Simulation summary

Co2RuTa [P4/mmm, #123] | PET-OMAD-S (machine-learned potential) | lowest optical phonon frequency at Γ (imaginary shown as negative) 146.1 1/cm
TiMgNa2S4 [I-42m, #121] | GGA-PBEsol | lowest optical phonon frequency at Γ (imaginary shown as negative) 80.96 1/cm | ε_∞ (isotropic average) 5.880 | polarization-averaged long-wavelength refractive index 2.425
Mo5W4Ta [P4/mmm, #123] | EAM (force field) | lowest optical phonon frequency at Γ (imaginary shown as negative) 59.46 1/cm
MgCa3C4N8 [R-3m, #166] | GGA-PBEsol | lowest optical phonon frequency at Γ (imaginary shown as negative) 103.5 1/cm
HfZrNb4Mo2C6 [Pm] | PET-OMat-S (machine-learned potential) | lowest optical phonon frequency at Γ (imaginary shown as negative) 75.11 1/cm
ordered Mg0.5Zn1.5LaAl2 [P-4m2, #115] | GGA-PBEsol | lowest optical phonon frequency at Γ (imaginary shown as negative) 79.69 1/cm
MoV3N2 [P3m1, #156] | HSE06 | lowest optical phonon frequency at Γ (imaginary shown as negative) 61.04 1/cm
ordered Sn0.25Ge0.75S [Pmmm, #47] | PET-MAD-S 1.6 (machine-learned potential) | lowest optical phonon frequency at Γ (imaginary shown as negative) -157.3 1/cm
La3Cu2Li4 [C2/m] | GGA-PBEsol | lowest optical phonon frequency at Γ (imaginary shown as negative) 45.86 1/cm
HgAs2 [Pna21, #33] | GGA-PBEsol | lowest optical phonon frequency at Γ (imaginary shown as negative) 28.46 1/cm
Ga2Al2SbAs3 [P3m1] | GGA-PBEsol | lowest optical phonon frequency at Γ (imaginary shown as negative) 42.49 1/cm
Co4TaSi5 [P4/mmm, #123] | HSE06 | lowest optical phonon frequency at Γ (imaginary shown as negative) 60.52 1/cm
Ir4Sb4TeS3 [R3] | GGA-PBEsol | lowest optical phonon frequency at Γ (imaginary shown as negative) 95.00 1/cm | ε_∞ (isotropic average) 17.92 | lowest photon energy hν with α ≥ 10 μm⁻¹ 1.650 eV | power reflection coefficient at 589 nm 50.17 % | refractive index at 589 nm 5.404 | 589 nm extinction coefficient 1.540
In2Cu4YCe [P4/mmm, #123] | MACE-MPA-0 (machine-learned potential) | lowest optical phonon frequency at Γ (imaginary shown as negative) 49.46 1/cm
CoZnCsH6 [P312, #149] | SevenNet-0+D3(BJ) (machine-learned potential) | lowest optical phonon frequency at Γ (imaginary shown as negative) -66.29 1/cm
Nb2Hf3C3N2 [I4/mmm, #139] | GGA-PBEsol | lowest optical phonon frequency at Γ (imaginary shown as negative) 98.17 1/cm
hexagonal La2O2S, under biaxial strain of +4.5% in the (0001) plane | GGA-PBEsol | lowest optical phonon frequency at Γ (imaginary shown as negative) 99.51 1/cm
TiMnF6 [Fm-3m, #225] | WC | lowest optical phonon frequency at Γ (imaginary shown as negative) -38.48 1/cm
NiPt2Ti3Si3 [P3m1, #156] | PET-OMat-S (machine-learned potential) | lowest optical phonon frequency at Γ (imaginary shown as negative) 79.08 1/cm
Al4CuCoNb2 [R-3m, #166] | SevenNet-0 (machine-learned potential) | lowest optical phonon frequency at Γ (imaginary shown as negative) -29.54 1/cm
CdCu2Sr2Ge3 [Amm2, #38] | PET-OMAD-S (machine-learned potential) | lowest optical phonon frequency at Γ (imaginary shown as negative) 45.86 1/cm
MnScGe [P4/nmm, #129] | r²SCAN (remark: doubtful) | lowest optical phonon frequency at Γ (imaginary shown as negative) 121.6 1/cm
Ag2PdO2 [Immm], -2% biaxial strain in the (010) plane | r²SCAN | lowest optical phonon frequency at Γ (imaginary shown as negative) 31.57 1/cm
Pt3Co [Cmmm, #65] | GGA-PBEsol | lowest optical phonon frequency at Γ (imaginary shown as negative) 69.45 1/cm
ordered Cs2CuP0.5Sb0.5 [Amm2, #38] | r²SCAN | lowest optical phonon frequency at Γ (imaginary shown as negative) 37.58 1/cm
C2H8CdI2N4Te2 [P21/c, #14] | rVV10 | lowest optical phonon frequency at Γ (imaginary shown as negative) 12.47 1/cm
4H-Ge [P63/mmc, #194], +1.5% shear, axes [0001] and [11-20] | Tersoff (force field) | lowest optical phonon frequency at Γ (imaginary shown as negative) 75.05 1/cm
PdLa2BaO5 [P4/mbm, #127] | SevenNet-0 (machine-learned potential) | lowest optical phonon frequency at Γ (imaginary shown as negative) 67.07 1/cm
HfSrSe3 [Amm2, #38] | GGA-PBEsol | lowest optical phonon frequency at Γ (imaginary shown as negative) -53.73 1/cm | lowest photon energy hν with α ≥ 10 μm⁻¹ 1.268 eV | power reflection coefficient at 589 nm 37.84 % | refractive index at 589 nm 3.589 | 589 nm extinction coefficient 1.428 | refractive index at 193 nm 1.911
Fe7Si [I4/mmm] | PET-OMat-S (machine-learned potential) | lowest optical phonon frequency at Γ (imaginary shown as negative) 168.6 1/cm
Ni5PdPtFe [P4/mmm, #123] | EAM (force field) | lowest optical phonon frequency at Γ (imaginary shown as negative) 94.28 1/cm
hexagonal CrSi2, -1% [0001] uniaxial strain | GGA-PBEsol | lowest optical phonon frequency at Γ (imaginary shown as negative) 205.4 1/cm